Simulation summary

TiN(100) (Fm-3m)/YAlO$_{3}$(001) (Pnma) interface / r²SCAN+rVV10 with HSE06 band edges (remark: this method failed a lab check: a barrier's change between two metals on one substrate) / electron barrier: 2.75 eV / hole barrier: 4.61 eV
Fm-3m Al(100) on Fm-3m K2S(111), fit 2 / r²SCAN+rVV10 with HSE06 band edges (remark: this method failed a lab check: a barrier's change between two metals on one substrate) / electron barrier: 2.66 eV / hole barrier: 0.697 eV
Au(111) (Fm-3m)/CaO$_{2}$H$_{2}$(0001) (P-3m1) interface / r²SCAN+rVV10 with HSE06 band edges (remark: this method failed a lab check: a barrier's change between two metals on one substrate) / electron barrier: 4.57 eV / hole barrier: 1.57 eV
Ir(111) on SnO2(110) (rutile structure) / r²SCAN+rVV10 with HSE06 band edges / electron barrier: 0.258 eV